DFT results

Within r2SCAN+rVV10, triclinic C<sub>17</sub>H<sub>20</sub>O<sub>3</sub> [P-1, #2] is found to have a mean Bader charge (C) of 0.17 e, a mean Bader charge (H) of 0.03 e and a mean Bader charge (O) of -1.19 e.